Calculated properties

Calculations on the reaction C2H3O2* + H2O → AcOH + OH* at a full inhibitor layer of acetic acid (bound by AcOH + OH* → C2H3O2* + H2O; 5.4 per nm²) on amorphous Al<sub>2</sub>O<sub>3</sub> with 7.2 OH/nm² (supercell area 1.11 nm², p<sub>gas</sub> = 10 Pa) with transition-state theory on rev-vdW-DF2//r²SCAN+rVV10 (remark: r2SCAN+rVV10 missed its lab check on layers' densities and losses; a higher saddle may lie on the way; one patch of a glass that a learned potential made; the slab has a lower form; the top comes before the co-reactant splits; with estimated vibrations) yield an Arrhenius activation energy E<sub>a</sub> with the adsorbed state as initial state, T = 250 °C of 1.36 eV, a log k (base 10, k in s⁻¹) for the surface reaction from the adsorbed state at 250 °C of 0.1, a decadic logarithm of the reverse reaction rate constant, k in s⁻¹, at 250 °C of 12.8 and a log10 of the probability of reaction per gas-surface collision at 250 °C of -9.3.
With transition-state theory on r²SCAN+rVV10, we obtain for the reaction [C6H5N]H* + TiCl4 → [C6H5N]TiCl3* + HCl at a full inhibitor layer of aniline (bound by aniline → C6H6N* + ½ H2; 4.5 per nm²), less one molecule per cell, on bare TiN(100) (1.78 nm² cell, gas at 10 Pa) (remark: not checked against measurements; a lower path may exist; from a constrained structure, not a true saddle; the top may be a constrained point on the way into the layer; with estimated vibrations) an Arrhenius activation energy E<sub>a</sub> with the adsorbed state as initial state, T = 250 °C of 2.64 eV, a log10 of the attempt frequency for reaction from the adsorbed state in s⁻¹ at 250 °C of 13.5, a log k (base 10, k in s⁻¹) for the surface reaction from the adsorbed state at 250 °C of -11.9 and a log10 of the probability of reaction per gas-surface collision at 250 °C of -4.3.
With transition-state theory on optB88-vdW//r²SCAN+rVV10, we obtain for the reaction O-H* + HfCl4 → O-HfCl3* + HCl at a full inhibitor layer of 1,3-diisopropylimidazol-2-ylidene (bound by IiPr + H* → C9H17N2*; 0.7 per nm²) on amorphous SiO<sub>2</sub> with 4.1 OH/nm² (supercell area 1.45 nm², p<sub>gas</sub> = 10 Pa) (remark: not checked against measurements; one patch of a glass that a learned potential made; the slab has a lower form; with estimated vibrations) an Arrhenius activation energy E<sub>a</sub> with the adsorbed state as initial state, T = 250 °C of 1.08 eV, a log k (base 10, k in s⁻¹) for the surface reaction from the adsorbed state at 250 °C of 2.7, a decadic logarithm of the reverse reaction rate constant, k in s⁻¹, at 250 °C of 4.3, an Arrhenius desorption energy E<sub>des</sub> of the gaseous product, T = 250 °C of 0.33 eV, a 250 °C desorption rate constant of the gaseous product, as log10(k/s⁻¹) of 12.4 and a log10 of the probability of reaction per gas-surface collision at 250 °C of 0.0.
With transition-state theory on rev-vdW-DF2//r²SCAN+rVV10, we obtain for the reaction O-H* + SiH3Cl → O-SiH3* + HCl on amorphous Si2N2O with 1.7 NH2, 3.4 OH and 3.4 NH per nm² (1.18 nm² cell, gas at 10 Pa) (remark: this method missed its lab check on sticking probabilities; its edge-sharing tetrahedra may be unusually reactive; one patch of a glass that a learned potential made; the slab has a lower form; with estimated vibrations) an Arrhenius activation energy E<sub>a</sub> with the adsorbed state as initial state, T = 250 °C of 0.64 eV, a log k (base 10, k in s⁻¹) for the surface reaction from the adsorbed state at 250 °C of 5.6, a decadic logarithm of the reverse reaction rate constant, k in s⁻¹, at 250 °C of 6.5 and a log10 of the probability of reaction per gas-surface collision at 250 °C of -7.5.
Calculations on the reaction O-H* + Ru(tmm)(CO)3 → O-Ru(CO)3(tmm·H)* (Ru(tmm)(CO)3 = tricarbonyl(trimethylenemethane)ruthenium) at a full inhibitor layer of acetylacetone (enol) (bound by Hacac + OH* → C5H7O2* + H2O; 3.1 per nm²) on amorphous Ta2O5 with 4.7 OH per nm² (1.27 nm² cell, gas at 10 Pa) with transition-state theory on optB88-vdW//r²SCAN+rVV10 (remark: not checked against measurements; one patch of a glass that a learned potential made; the slab has a lower form; with estimated vibrations) yield an Arrhenius activation energy E<sub>a</sub> with the adsorbed state as initial state, T = 250 °C of 1.76 eV, a log k (base 10, k in s⁻¹) for the surface reaction from the adsorbed state at 250 °C of -4.0, a decadic logarithm of the reverse reaction rate constant, k in s⁻¹, at 250 °C of 3.9 and a log10(forward TOF / s⁻¹) at 250 °C, without the back reaction of -9.9.
Calculations on the reaction N-H* + Hf(NMe2)4 → N-Hf(NMe2)3* + HNMe2 (Hf(NMe2)4 = tetrakis(dimethylamido)hafnium) at a full inhibitor layer of 2,2,6,6-tetramethyl-3,5-heptanedione (enol) (bound by Hthd + NH2* → C11H19O2* + NH3; 1.7 per nm²) on amorphous Si3N4 with 4.3 NH2 and 4.3 NH per nm² (1.16 nm² cell, gas at 10 Pa) with transition-state theory on ωB97M-V//r²SCAN+rVV10 (remark: not checked against measurements; from a constrained structure, not a true saddle; its edge-sharing tetrahedra may be unusually reactive; one patch of a glass that a learned potential made; the slab has a lower form; with estimated vibrations) yield an Arrhenius activation energy E<sub>a</sub> with the adsorbed state as initial state, T = 250 °C of 5.91 eV, a log k (base 10, k in s⁻¹) for the surface reaction from the adsorbed state at 250 °C of -48.4 and a log10 of the probability of reaction per gas-surface collision at 250 °C of -60.9.
With transition-state theory on r²SCAN+rVV10, we obtain for the reaction O-H* + Hf(NMe2)4 → O-Hf(NMe2)3* + HNMe2 (Hf(NMe2)4 = tetrakis(dimethylamido)hafnium) at a full inhibitor layer of trimethoxy(propyl)silane (bound by Si(nPr)(OMe)3 + H* → SiC5H13O2* + CH4O; 2.5 per nm²) on amorphous HfO<sub>2</sub> with 6.7 OH/nm² (supercell area 1.19 nm², p<sub>gas</sub> = 10 Pa) (remark: not checked against measurements; an unconfirmed saddle; one patch of a glass that a learned potential made; with estimated vibrations) an Arrhenius activation energy E<sub>a</sub> with the adsorbed state as initial state, T = 250 °C of 2.43 eV, a log10 of the attempt frequency for reaction from the adsorbed state in s⁻¹ at 250 °C of 9.9, a log k (base 10, k in s⁻¹) for the surface reaction from the adsorbed state at 250 °C of -13.5, a decadic logarithm of the reverse reaction rate constant, k in s⁻¹, at 250 °C of 4.9 and a log10 of the probability of reaction per gas-surface collision at 250 °C of -27.0.
Calculations on the reaction Mo(PhEt)2 → C16H19Mo* + H* (by C-H scission; Mo(PhEt)2 = bis(ethylbenzene)molybdenum) at a full inhibitor layer of acetylacetone (enol) (bound by Hacac → C5H7O2* + ½ H2; 3.3 per nm²), less one molecule per cell, on bare Mo(110) (1.54 nm² cell, gas at 10 Pa) with transition-state theory on r²SCAN+rVV10 (remark: not checked against measurements; with estimated vibrations) yield an Arrhenius activation energy E<sub>a</sub> with the adsorbed state as initial state, T = 250 °C of 0.59 eV, a log10 of the attempt frequency for reaction from the adsorbed state in s⁻¹ at 250 °C of 12.5, a log k (base 10, k in s⁻¹) for the surface reaction from the adsorbed state at 250 °C of 6.8, a decadic logarithm of the reverse reaction rate constant, k in s⁻¹, at 250 °C of 0.9 and a log10 of the probability of reaction per gas-surface collision at 250 °C of -3.7.
Calculations on the reaction HfCl4 → HfCl3* + Cl* on W(110) (clean surface) (supercell area 1.13 nm², p<sub>gas</sub> = 10 Pa) with transition-state theory on r²SCAN+rVV10 (remark: this method missed its lab check on sticking probabilities) yield an Arrhenius activation energy E<sub>a</sub> with the adsorbed state as initial state, T = 250 °C of 0.07 eV, a log10 of the attempt frequency for reaction from the adsorbed state in s⁻¹ at 250 °C of 12.2, a log k (base 10, k in s⁻¹) for the surface reaction from the adsorbed state at 250 °C of 11.5 and a log10(forward TOF / s⁻¹) at 250 °C, without the back reaction of 4.1.
Calculations on the reaction HfCl4 → HfCl3* + Cl* at a full inhibitor layer of aniline (bound by aniline + OH* → C6H6N* + H2O; 4.2 per nm²), less one molecule per cell, on Cu<sub>2</sub>O(100) surface bearing 5.6 bridging OH groups per nm², representing the native oxide of copper (supercell area 1.43 nm², p<sub>gas</sub> = 10 Pa) with transition-state theory on HSE06-D3(BJ)//r²SCAN+rVV10 (remark: not checked against measurements; a lower path may exist; from a constrained structure, not a true saddle; the top may be a constrained point on the way into the layer; with estimated vibrations) yield an Arrhenius activation energy E<sub>a</sub> with the adsorbed state as initial state, T = 250 °C of 0.72 eV, a log k (base 10, k in s⁻¹) for the surface reaction from the adsorbed state at 250 °C of 6.5, a decadic logarithm of the reverse reaction rate constant, k in s⁻¹, at 250 °C of 0.2 and a log10(forward TOF / s⁻¹) at 250 °C, without the back reaction of 4.1.
Calculations on the reaction [CO2]H* + RuO4 → [CO2]ORuO2(OH)* at a full inhibitor layer of HCOOH (bound by HCOOH → CHO2* + ½ H2; 6.7 per nm²) on Cu(111) (clean surface) (supercell area 1.48 nm², p<sub>gas</sub> = 10 Pa) with transition-state theory on rev-vdW-DF2//r²SCAN+rVV10 (remark: not checked against measurements; with estimated vibrations) yield an Arrhenius activation energy E<sub>a</sub> with the adsorbed state as initial state, T = 250 °C of 0.98 eV, a log k (base 10, k in s⁻¹) for the surface reaction from the adsorbed state at 250 °C of 3.7, a decadic logarithm of the reverse reaction rate constant, k in s⁻¹, at 250 °C of 1.2 and a log10 of the probability of reaction per gas-surface collision at 250 °C of -6.0.
With transition-state theory on optB88-vdW//r²SCAN+rVV10, we obtain for the reaction HfCpCl3 → C5H4Cl3Hf* + H* (by C-H scission; HfCpCl3 = trichloro(cyclopentadienyl)hafnium) at a full inhibitor layer of aniline (bound by aniline → C6H6N* + ½ H2; 1.9 per nm²) on Ru(0001) (clean surface) (supercell area 1.57 nm², p<sub>gas</sub> = 10 Pa) (remark: not checked against measurements; with estimated vibrations) an Arrhenius activation energy E<sub>a</sub> with the adsorbed state as initial state, T = 250 °C of 1.15 eV, a log k (base 10, k in s⁻¹) for the surface reaction from the adsorbed state at 250 °C of 2.3, a decadic logarithm of the reverse reaction rate constant, k in s⁻¹, at 250 °C of 7.9 and a log10 of the probability of reaction per gas-surface collision at 250 °C of 0.0.